First-principles data

With LDA, we obtain for ordered Cs0.25Rb0.75Cl (space group Pm-3m) a mean atomic volume of 34.0 Å3/atom.

With PBEsol, we obtain for rock-salt SrSe (space group Fm-3m) (-0.75% uniaxial strain along [001]) a compression modulus of 47 GPa. As measured, unstrained SrSe (Fm-3m) has a bulk modulus of 45 GPa.